Sn substituting for Al or In at the In₀.₅Al₀.₅As/InP(001) interface, 1.43×10¹⁴ per cm² / HSE / dopant energy on the In sublattice deep inside InP, relative to the primary interface site 0.14 eV / relative energy when substituting for In in the first InP atomic layer (main interface site = 0) 0.09 eV / site energy when replacing indium in the second atomic layer of In₀.₅Al₀.₅As, with the main interface site taken as zero 0.00 eV / dopant energy on the In sublattice deep inside In₀.₅Al₀.₅As, relative to the primary interface site 0.02 eV
Si→Al substitution at the MoSi₂(001)/Si(110) junction interface, 1.59×10¹⁴ per cm² / r²SCAN (remark: the contact is strongly strained; an idealized interface; this method failed its lab check) / relative energy E_rel on an interior Si lattice site (main interface site taken as zero) 1.47 eV / energy on the substitutional site in the fifth atomic layer of Si relative to the main interface site 1.36 eV / ΔE (substituting for Si in Si atomic layer 2, relative to the main interface site) 0.95 eV / relative energy E_rel on a lattice site in the 1st atomic plane of Si (main interface site taken as zero) 0.19 eV / relative energy when substituting for Si in the first MoSi₂ atomic layer (main interface site = 0) 0.00 eV / energy relative to the main interface site (Si site, third atomic layer of MoSi₂) 0.50 eV
P impurity on the Si site at the interface between C54-phase TiSi₂(311) and Si(111), 1.3×10¹⁴ per cm² / HSE (remark: the contact is strongly strained; an idealized interface; the same calculation in r2SCAN failed its lab check) / relative energy E_rel on an interior Si lattice site (main interface site taken as zero) 1.05 eV / energy at the substitutional site in the third Si atomic layer relative to the main interface site 0.59 eV / relative energy of an impurity replacing Si in the first atomic layer of C54 TiSi₂, with respect to the main interface site 0.00 eV / substitutional impurity energy on the Si site in bulk C54-TiSi₂, relative to the main interface site 0.23 eV
S in place of Si at the interface of C49-TiSi2(021) on Si(110), 1.19×10¹⁴ per cm² / r²SCAN (remark: another sort of site lies lower; the contact is strongly strained; an idealized interface; this method failed its lab check) / E(X_Si, second atomic layer, C49-TiSi₂) − E(main interface site) 0.12 eV / relative energy of the impurity replacing Si in the fourth C49-TiSi₂ atomic layer, with respect to the main interface site 0.00 eV / energy difference between X_Si in bulk C49-TiSi₂ and the impurity at the main interface site (bulk minus interface) 1.37 eV
Te in place of Si at the interface of NiSi(001) on Si(001), 1.12×10¹⁴ per cm² / r²SCAN (remark: a nearly equal site gives another shift; the contact is strongly strained; an idealized interface; this method failed its lab check) / relative energy E_rel on an interior Si lattice site (main interface site taken as zero) 2.27 eV / energy at the substitutional site in the seventh Si atomic layer relative to the main interface site 2.04 eV / energy at the substitutional site in the third Si atomic layer relative to the main interface site 0.65 eV / ΔE (substituting for Si in Si atomic layer 2, relative to the main interface site) 0.04 eV / relative energy E_rel on a lattice site in the 1st atomic plane of Si (main interface site taken as zero) 0.00 eV / site energy when replacing silicon in the second atomic layer of NiSi, with the main interface site taken as zero 0.19 eV
Ti_Ni at the NiGe(010)/Ge(001) interface, 1.55×10¹⁴ per cm² / HSE (remark: an idealized interface; the same calculation in r2SCAN failed its lab check) / site energy when replacing nickel in the second atomic layer of NiGe, with the main interface site taken as zero 0.00 eV / dopant energy on the Ni sublattice deep inside NiGe, relative to the primary interface site 0.97 eV
B substituting for Ga or In at the In₀.₂₅Ga₀.₇₅As/GaAs(001) interface, 1.56×10¹⁴ per cm² / r²SCAN / dopant energy on the Ga sublattice deep inside GaAs, relative to the primary interface site 0.08 eV / energy at the Ga site in the seventh atomic layer of GaAs relative to the main interface site 0.07 eV / energy relative to the main interface site (Ga site, third atomic layer of GaAs) 0.00 eV / relative energy when substituting for Ga in the first GaAs atomic layer (main interface site = 0) 0.09 eV / site energy when replacing indium in the second atomic layer of In₀.₂₅Ga₀.₇₅As, with the main interface site taken as zero 0.10 eV / site energy when replacing gallium in the second atomic layer of In₀.₂₅Ga₀.₇₅As, with the main interface site taken as zero 0.01 eV
C54-TiSi₂(111) contact on Si(001) with Mo_Ti at the interface, 1.12×10¹⁴ per cm² / HSE (remark: an idealized interface; the same calculation in r2SCAN failed its lab check) / substitutional site energy on the titanium sublattice, third atomic layer of C54-phase TiSi₂, with the main interface site as zero 0.00 eV / substitutional impurity energy on the Ti site in bulk C54-TiSi₂, relative to the main interface site 0.07 eV
Ga in place of Si at the interface of CoSi2(111) on Si(111), type A, 1.95×10¹⁴ per cm² / HSE (remark: the contact is strongly strained; an idealized interface; the same calculation in r2SCAN failed its lab check) / relative energy E_rel on an interior Si lattice site (main interface site taken as zero) 0.85 eV / energy at the substitutional site in the third Si atomic layer relative to the main interface site 0.39 eV / ΔE (substituting for Si in Si atomic layer 2, relative to the main interface site) 0.00 eV / relative energy E_rel on a lattice site in the 1st atomic plane of Si (main interface site taken as zero) 0.02 eV / dopant energy on the Si sublattice deep inside CoSi₂, relative to the primary interface site 0.60 eV
Al in place of Ge or Si at the interface of Si on Si0.75Ge0.25(001), 1.66×10¹⁴ per cm² / r²SCAN (remark: the alloy is an ordered stand-in) / dopant energy on the Si sublattice deep inside Si₀.₇₅Ge₀.₂₅, relative to the primary interface site 0.00 eV / dopant energy on the Ge sublattice deep inside Si₀.₇₅Ge₀.₂₅, relative to the primary interface site 0.03 eV / energy change on moving the dopant from the main interface site to the Si site in the sixth atomic layer on the Si₀.₇₅Ge₀.₂₅ side -0.02 eV / energy relative to the main interface site (Si site, third atomic layer of Si₀.₇₅Ge₀.₂₅) 0.00 eV / energy relative to the main interface site (Ge site, third atomic layer of Si₀.₇₅Ge₀.₂₅) 0.04 eV / site energy when replacing silicon in the second atomic layer of Si₀.₇₅Ge₀.₂₅, with the main interface site taken as zero 0.01 eV
Ga in place of Ge at the interface of Y3Ge5(0001) on Ge(111), 1.2×10¹⁴ per cm² / r²SCAN (remark: an idealized interface; this method failed its lab check) / relative energy E_rel on an interior Ge lattice site (main interface site taken as zero) 0.49 eV / substitutional dopant energy in the sixth germanium atomic layer from the interface, referenced to the primary interface site 0.34 eV / energy at the substitutional site in the third Ge atomic layer relative to the main interface site 0.12 eV / ΔE (substituting for Ge in Ge atomic layer 2, relative to the main interface site) 0.00 eV / relative energy E_rel on a lattice site in the 1st atomic plane of Ge (main interface site taken as zero) 0.39 eV / site energy when replacing germanium in the second atomic layer of Y₃Ge₅, with the main interface site taken as zero 0.50 eV
O interstitial at the TiN(111)/Si(111) interface, 1.95×10¹⁴ per cm² / HSE (remark: another sort of site lies lower; the contact is strongly strained; a lone dopant may differ; an idealized interface; the same calculation in r2SCAN failed its lab check) / ΔE (interstitial in Si bulk minus main interface site) 1.10 eV / energy change on moving from the main interface site to an interstitial site in the interface 0.00 eV / interface Si-site substitution energy relative to the main interface site 0.01 eV / E_rel of an interstitial in the TiN interior vs. the main interface site 6.74 eV
Si→P substitution at the NiSi(010)/Si(001) junction interface, 1.69×10¹⁴ per cm² / HSE (remark: an idealized interface; the same calculation in r2SCAN failed its lab check) / relative energy E_rel on an interior Si lattice site (main interface site taken as zero) 0.83 eV / energy at the substitutional site in the third Si atomic layer relative to the main interface site 0.29 eV / relative energy when substituting for Si in the first NiSi atomic layer (main interface site = 0) 0.00 eV / dopant energy on the Si sublattice deep inside NiSi, relative to the primary interface site 0.66 eV
Al substituting for Ga or In at the In₀.₂₅Ga₀.₇₅As/GaAs(001) interface, 1.56×10¹⁴ per cm² / HSE / dopant energy on the Ga sublattice deep inside GaAs, relative to the primary interface site 0.03 eV / relative energy when substituting for Ga in the first GaAs atomic layer (main interface site = 0) 0.02 eV / site energy when replacing gallium in the second atomic layer of In₀.₂₅Ga₀.₇₅As, with the main interface site taken as zero 0.00 eV / dopant energy on the Ga sublattice deep inside In₀.₂₅Ga₀.₇₅As, relative to the primary interface site 0.00 eV
Sc in place of Ni at the interface of NiGe(010) on Ge(001), 1.55×10¹⁴ per cm² / r²SCAN (remark: another sort of site lies lower; a lone dopant may differ; an idealized interface; this method failed its lab check) / dopant energy on the Ge sublattice deep inside NiGe, relative to the primary interface site 0.42 eV
S in place of Si at the interface of SiO2 on Si(110), abrupt model, 1.59×10¹⁴ per cm² / HSE (remark: another sort of site lies lower; energies inside the oxide are probably several eV too high; an idealized interface; this method failed its lab check) / relative energy E_rel on an interior Si lattice site (main interface site taken as zero) 2.07 eV / relative energy E_rel on a lattice site in the 1st atomic plane of Si (main interface site taken as zero) 0.00 eV / interface O-site substitution energy relative to the main interface site -1.14 eV / dopant energy on the Si sublattice deep inside SiO₂, relative to the primary interface site 8.36 eV